Computed values

Task: estimate the HSE03+SOC result for Rh3Ni3Ru2Al8 (space group P4/mmm) (P4/mmm order with 83% unlike pairs) (remark: doubtful: it includes the strain energy of another functional's geometry).
Answer: energy relative to the P4/mmm ordering with 50% unlike pairs 22.63 meV per atom